Simulation summary

According to HSE06, Ge1 In2 Mg1 N4 in I-42m (-1.5% biaxial strain in the (100) plane, other dimensions held) has a mean distance to the closest neighbouring atom of 1.954 angstrom, a shortest Ge–neighbor distance in the first coordination shell of 1.860 angstrom and a maximum first-shell Ge–neighbour separation r_max of 1.860 angstrom.

According to HSE12, Cd2 In1 Na1 S2 Se2 in Fmm2 has a computed Eg (direct) of 2.487 eV.

According to r2SCAN+rVV10, F6 Mn1 Zr1 in R-3 (on the lattice of MnVF6) has a highest spin moment of any atom of 4.382 μB.

According to TM, Al1 Ga6 Sb7 in I-4m2 (remark: doubtful: it includes the strain energy of another functional's geometry) has a ΔHf of -0.08 eV per atom.

According to PBEsol, CoPdZn10 in C2/m has a mean atomic volume of 13.3 Å³/atom.

According to sX-LDA, Be3 Hg2 S6 Zn1 in P3m1 (-3.6% biaxial strain in the (0001) plane) has a computed Eg (direct) of 0.390 eV, a strain energy per atom of 22.64 meV atom⁻¹ and an average in-plane stress (σxx + σyy)/2 (tensile > 0) of -5.602 GPa.

According to MACE-MPA-0 (machine-learned potential), ordered YCo2Al0.5Ga1.5 in Amm2 (on the lattice of Y2Rh4AlGa3) has a min. optical phonon freq. at Γ (imag. as negative) of 66.35 cm-1.

At the PET-OMat-S (machine-learned potential) level, rock salt InAs (-2% biaxial strain in the (001) plane) shows a min. optical phonon freq. at Γ (imag. as negative) of 56.91 cm-1.